First-principles data

Q: What does HSE06 give for the S_{Te} defect in ordered AgAlSe₁.₅Te₀.₅ [C2] (1 out of 4)?
A: The substitution energy is -0.73 eV.

Task: estimate the GAM result for a neutral Ni vacancy (site 2 of 3) in TiNi7 [P-6m2] (24-atom cell).
Answer: density of states within about 0.4 eV of the Fermi level 1.241 states/eV per atom, spin polarisation near the Fermi level -43.53 %, net spin moment of the cell 5.027 μB and largest spin moment on one atom 0.582 μB

Task: estimate the HSE06 result for a (100)-oriented surface of Mo1 Ni1 P2 Sr1 [I4̄m2] (d_slab = 3.9 Å) (remark: doubtful).
Answer: electron affinity 3.74 eV

Q: What does r²SCAN give for the Te_{Ta} defect in M-type yttrium tantalate (1 out of 4)?
A: The lattice constant a is 7.009 Å, the lattice constant b is 11.00 Å, the lattice constant c is 5.096 Å, the mean distance from the doped site to its 4 nearest neighbours is 1.957 Å and the change in volume per atom is 1.431 %.

Q: What does HSE06 give for a (101̄0) thin film of Co3 Nb2 Sn1 (thickness t ≈ 9 Å (ordered-cell indices))?
A: The calculated band gap is 0.00 eV.

Q: What does PBEsol give for a (112̄0)-oriented surface of N4 Nb2 W1 Zr1 [P3m1] (d_slab = 5.9 Å)?
A: The density of states within about 0.2 eV of the Fermi level is 0.626 states/eV per atom.

Task: estimate the r²SCAN result for Sb substituting for S (next to 2 Te and 1 Zr) in a sheet of ZrTeS4 (1 in 48) (remark: doubtful: the cells may differ in a second way, such as a distortion that only some of them made, so their differences needn't come from the stated change).
Answer: ionization energy 6.25 eV

Task: estimate the HSE06 result for Fe2 Mn1 Ni5 Pd4 [P4/mmm].
Answer: density of states within about 0.4 eV of the Fermi level 0.300 states/eV per atom, spin polarisation near the Fermi level -14.32 % and largest spin moment on one atom 4.045 μB

Task: estimate the HISS result for the (010) surface of WSi2C3 [Imm2] (14.3 Å film).
Answer: density of states within about 0.2 eV of the Fermi level 0.178 states/eV per atom

Q: What does PBEsol give for NbFe [Pm-3m]?
A: The net moment is 0.48 μB/atom.

Task: estimate the PBEsol result for the Vac_{In}⁰ defect in Au1 In1 Mg1 [P6̄2m] (supercell of 27 atoms).
Answer: density of states within about 0.4 eV of the Fermi level 0.320 states/eV per atom

Task: estimate the r²SCAN result for Pb1 Pd5 Sb1 [P4/mmm].
Answer: lattice constant a 4.085 Å, lattice constant c 7.505 Å, density 11.42 g/cm³, mean distance to the nearest neighbour 2.717 Å and mean distance from Sb to its 8 nearest neighbours 2.649 Å

Q: What does optB88-vdW give for a (110)-oriented surface of Sc3 Se1 [I4̄] (d_slab = 7.8 Å) (remark: doubtful: it includes the strain energy of another functional's geometry)?
A: The surface energy is 1.16 J/m2.

Task: estimate the MS-PBEl result for Ca2 Cu1 O6 Sc1 [Fm3̄m].
Answer: volume 11.8 Å³/atom

Task: estimate the TM result for the Ca_{Pd} defect in CsCl-type PdIn (1 out of 16).
Answer: density of states within about 0.4 eV of the Fermi level 0.373 states/eV per atom

Task: estimate the rev-vdW-DF2 result for the (010) surface of Hf2PdSi2 [C2/m] (7.8 Å film).
Answer: work function 4.55 eV

Q: What does HSE06 give for Pd6Cu2B [Fm-3m] (remark: doubtful)?
A: The density of states within about 0.4 eV of the Fermi level is 0.294 states/eV per atom.

Q: What does HSE06 give for a (100)-oriented surface of Ag2 La1 Sn2 [I4/mmm] (d_slab = 4.5 Å) (remark: doubtful)?
A: The density of states within about 0.2 eV of the Fermi level is 0.284 states/eV per atom.

Task: estimate the vdW-DF2 result for the Zn_{Mg} defect in Hf1 Mg1 N2 [I4₁/amd] (1 out of 8) (remark: doubtful: it includes the strain energy of another functional's geometry).
Answer: substitution energy 2.27 eV

Task: estimate the PBEsol result for a (101̄1) thin film of As2 La1 Mg2 (~10 Å thick, indexed on the ordered crystal's axes, outermost As replaced by P).
Answer: work function 4.23 eV

Task: estimate the PBEsol result for As1 Ga1 Mg1 [C2].
Answer: volume 22.2 Å³/atom

Task: estimate the LDA result for the Zn_{In} defect in In1 La1 Sc1 [P4/nmm] (1 out of 8).
Answer: density of states within about 0.4 eV of the Fermi level 1.196 states/eV per atom

Q: What does HSE06 give for the Vac_{Ta}⁰ defect (next to 2 Ta and 6 W) in Mo1 Ta3 W3 [R3m] (supercell of 28 atoms)?
A: The density of states within about 0.4 eV of the Fermi level is 0.560 states/eV per atom.

Task: estimate the HSE06 result for a (001)-oriented surface of ordered K₀.₅Li₀.₅CuBr₂ [I222] (d_slab = 4.2 Å).
Answer: surface energy 0.06 J/m2